First-principles data

silver niobium fluoride AgNbF6 (space group P4_2/mcm) by PBEsol → calculated E_gap 3.05 eV
Li2Ag4Be3Ge3S12 (space group Pc) by HSE06 → calculated E_gap 3.14 eV
strontium niobium oxide SrNb6O16 (space group Amm2) by r2SCAN+rVV10 → magnetic moment 0.00 μB/atom
NaLuP2S6 (space group C2) by DD-r2SCANH with spin-orbit coupling → calculated E_gap 4.30 eV
indium gallium selenide InGaSe3 (space group P31c) by HSE06 → calculated E_gap 1.21 eV
Ba5Cu2Cr2O7Te2 (space group I4/mmm) by HSE06 → calculated minimum direct band gap 1.57 eV
zinc palladium telluride Zn15PdTe15 (space group Pmn2_1), (010) surface by PET-MAD, on structures that it relaxed and DFT didn't (remark: on (010), next to Pd) → activation energy for dissociative chemisorption of H2S(g) (ML potential energies and geometries) 0.13 eV, ΔE‡(H2S* dissociation, MLIP//MLIP) 0.88 eV, E_TS for H2S dissociation (relaxed and evaluated with an ML potential) 0.13 eV
lithium iron aluminum oxide LiFeAl4O8 (space group F-43m) by r2SCAN+U → largest local moment 3.88 Bohr magnetons, saturation magnetization 0.00 T, lowest energy among non-FM spin configurations, referenced to FM -19 meV per magnetic atom
Sc7Hf12ZrMo4N24 (space group C2), (20-1) surface by r²SCAN → E_surf 2.14 J/m²
ordered Hg0.25Cd0.5Zn0.25O (space group Pc) by r²SCAN → magnetic moment 0.00 μB/atom
calcium magnesium palladium silicide Ca2MgPd13Si2 (space group P4mm) by r²SCAN → ΔE_f -0.59 eV atom⁻¹
praseodymium ruthenium boride PrRu2B2 (space group Fddd), (111) surface by RPBE → E_ad of N using RPBE -0.82 eV